Simulation summary

Al6PN5 (space group Cm, #8) / GGA-PBEsol / calculated density: 3.084 g/cm³ / average nearest-neighbour interatomic distance: 1.930 Å / a-axis lattice constant: 5.559 Å / b: 9.704 Å / c lattice constant: 5.544 Å / angle β between the conventional lattice vectors a and c: 108.8 degrees
K2LaScNb4O12 (space group I4/mmm, #139) / r2SCAN meta-GGA / calculated density: 5.333 g/cm³ / average nearest-neighbour interatomic distance: 2.156 Å / a-axis lattice constant: 5.686 Å / c lattice constant: 15.90 Å / mean separation ⟨d⟩ between lanthanum and its 12 closest neighbors: 2.761 Å / mean separation ⟨d⟩ between scandium and its 12 closest neighbors: 2.745 Å
Zn2Cd2Se2STe (space group Pmm2, #25) / r2SCAN meta-GGA / calculated density: 5.337 g/cm³ / average nearest-neighbour interatomic distance: 2.498 Å / a-axis lattice constant: 4.184 Å / b: 8.368 Å / c lattice constant: 5.983 Å / mean separation ⟨d⟩ between cadmium and its 4 closest neighbors: 2.659 Å
Ta3Mo2WN6 (space group P3, #143) / GGA-PBEsol / calculated density: 12.61 g/cm³ / average nearest-neighbour interatomic distance: 2.050 Å / a-axis lattice constant: 5.150 Å / c lattice constant: 5.747 Å / mean separation ⟨d⟩ between molybdenum and its 3 closest neighbors: 2.073 Å / mean separation ⟨d⟩ between tungsten and its 3 closest neighbors: 1.997 Å
SnSi4 (space group C2/m) / r2SCAN meta-GGA / calculated density: 3.381 g/cm³ / average nearest-neighbour interatomic distance: 2.395 Å / a-axis lattice constant: 13.28 Å / b: 3.997 Å / c lattice constant: 9.800 Å / angle β between the conventional lattice vectors a and c: 119.2 degrees
In2AlGa3N6 (space group P1) / GGA-PBEsol / calculated density: 6.133 g/cm³ / average nearest-neighbour interatomic distance: 1.960 Å / a-axis lattice constant: 5.306 Å / b: 5.688 Å / c lattice constant: 5.693 Å / mean separation ⟨d⟩ between aluminum and its 4 closest neighbors: 1.897 Å
CsK3I2Br2 (space group I4/mmm) / GGA-PBE / calculated density: 2.951 g/cm³ / average nearest-neighbour interatomic distance: 3.477 Å / a-axis lattice constant: 7.277 Å / c lattice constant: 14.11 Å / mean separation ⟨d⟩ between potassium and its 6 closest neighbors: 3.584 Å
HfTi3O8 (space group I-42m, #121) / GGA-PBEsol / calculated density: 6.184 g/cm³ / average nearest-neighbour interatomic distance: 1.900 Å / a-axis lattice constant: 4.843 Å / c lattice constant: 10.31 Å / mean separation ⟨d⟩ between hafnium and its 4 closest neighbors: 2.072 Å / mean separation ⟨d⟩ between titanium and its 4 closest neighbors: 1.895 Å
Zn2SeO (space group Cmmm) / GGA-PBE / calculated density: 5.165 g/cm³ / average nearest-neighbour interatomic distance: 2.132 Å / a-axis lattice constant: 8.242 Å / b: 9.625 Å / c lattice constant: 3.659 Å / mean separation ⟨d⟩ between oxygen and its 4 closest neighbors: 2.046 Å
Al4As3P (space group Pm, #6) / GGA-PBE / calculated density: 3.184 g/cm³ / average nearest-neighbour interatomic distance: 2.445 Å / a-axis lattice constant: 6.963 Å / b: 4.021 Å / c lattice constant: 7.159 Å / angle β between the conventional lattice vectors a and c: 108.9 degrees
Pb6Sn4SeS3Te6 (space group C2, #5) / GGA-PBEsol / calculated density: 7.422 g/cm³ / average nearest-neighbour interatomic distance: 3.007 Å / a-axis lattice constant: 7.606 Å / b: 21.92 Å / c lattice constant: 7.602 Å / angle β between the conventional lattice vectors a and c: 110.2 degrees
Al5In3P6As2 (space group C2) / GGA-PBE / calculated density: 3.612 g/cm³ / average nearest-neighbour interatomic distance: 2.440 Å / a-axis lattice constant: 23.59 Å / b: 5.722 Å / c lattice constant: 5.721 Å / angle β between the conventional lattice vectors a and c: 103.9 degrees